First-principles data

Mg2TlAlI8 (Cmmm) was studied in PBEsol, where its m_h* (harmonic average over directions) equals 0.455 m0.
RbPbI2Br (P4/mmm) (P = 3 GPa) was studied in PBE, where its m_h* (harmonic average over directions) equals 0.090 m0.
PbCd3Se4 (R3m) was studied in optB88-vdW, where its m_h* (harmonic average over directions) equals 0.783 m0.
HfZrO4 (I41/a) (uniaxial strain ε = +1% along [001]) was studied in optB88-vdW, where its m_h* (harmonic average over directions) equals 1.262 m0.
Within PBEsol, Hf2N2S (P63/mmc) (-1.5% (0001) biaxial strain) is found to have a m_h* (harmonic average over directions) of 0.414 m0, an E_strain of 8.137 meV per atom and a direction-averaged in-plane stress σ_ip (positive for tension) of -6.287 GPa.
Within PBEsol, Li2BiNbO6 (R-3) is found to have a m_h* (harmonic average over directions) of 2.154 m0.
Within PBE, AlScSi2O7 (C2) is found to have a m_h* (harmonic average over directions) of 2.538 m0.
Within WC, NaLaHf2O6 (P4/mmm) (remark: doubtful) is found to have a m_h* (harmonic average over directions) of 1.637 m0.
Pb4S3Se (Pm) was studied in GLLB-SC, where its m_h* (harmonic average over directions) equals 0.144 m0.
Within PBEsol, zinc-blende SiGe (F-43m) (uniaxial strain ε = -2% along [111]) (remark: doubtful: the gap is so narrow that the bands may be inverted) is found to have a m_h* (harmonic average over directions) of 0.153 m0.
Na2TaNbO6 (R-3) was studied in PBE (remark: doubtful), where its m_h* (harmonic average over directions) equals 3.423 m0.
InAl3P2As2 (Pmm2) (uniaxial strain ε = +1.6% along [100]) was studied in GLLB-SC, where its m_h* (harmonic average over directions) equals 0.309 m0.